DFT results

We ran WC on ordered Hf3.5Ti0.5C3N (space group Cm, #8) and found that its average DOS within approximately ±0.4 eV of the Fermi level is 0.154 states/eV per atom.
We ran HISS on Cd substituting for Cu (site 2 of 3) in Ni4Cu3Al7 (space group Amm2) (16.7% Cd) and found that its average DOS within approximately ±0.4 eV of the Fermi level is 0.190 states/eV per atom.
We ran HSE06 hybrid DFT on cadmium incorporated on the tin sublattice (CdSn) (7-fold site) in Co3 Sn7 (space group Im-3m, #229) (site fraction 1/28) and found that its average DOS within approximately ±0.4 eV of the Fermi level is 0.291 states/eV per atom.
We ran DFT (PBEsol) on cadmium incorporated on the magnesium sublattice (CdMg) in Mg2 Pt9 Sb1 (space group P4/mmm, #123) (site fraction 1/8) and found that its average DOS within approximately ±0.4 eV of the Fermi level is 0.610 states/eV per atom.
We ran HSE06 hybrid DFT on sodium incorporated on the chromium sublattice (NaCr) in C11b Cr2Al (site fraction 1/18) and found that its average DOS within approximately ±0.4 eV of the Fermi level is 0.449 states/eV per atom.
We ran r²SCAN+rVV10 on silver incorporated on the copper sublattice (AgCu) in Al7 Cu2 Hf3 (space group C2/m, #12) (site fraction 1/6) and found that its average DOS within approximately ±0.4 eV of the Fermi level is 0.331 states/eV per atom.
We ran OFR2 on Sn2Si6C7Ge (space group Cm) and found that its average DOS within approximately ±0.4 eV of the Fermi level is 0.069 states/eV per atom.
When C5 Ti8 (space group R-3m, #166) is calculated with HSE06 hybrid DFT, the average DOS within approximately ±0.4 eV of the Fermi level is 0.334 states/eV per atom.
When a neutral missing gold atom (VAu) in Au1 In1 N2 Ti4 (space group P-6m2, #187) (32-atom supercell) is calculated with r2SCAN meta-GGA, the average DOS within approximately ±0.4 eV of the Fermi level is 0.547 states/eV per atom.
When antimony incorporated on the germanium sublattice (SbGe) in ordered LaCuGe0.5Sn0.5 (space group P-6m2, #187) (site fraction 1/4) is calculated with vdW-DF-cx, the average DOS within approximately ±0.4 eV of the Fermi level is 0.603 states/eV per atom.
When lead incorporated on the silicon sublattice (PbSi) in TiSi2 (titanium disilicide) (space group P3212, #153) (site fraction 1/18) is calculated with DFT-LDA, the average DOS within approximately ±0.4 eV of the Fermi level is 0.445 states/eV per atom.
When In4 Rh2 Sc3 (space group P-6, #174) is calculated with N12, the average DOS within approximately ±0.4 eV of the Fermi level is 0.558 states/eV per atom.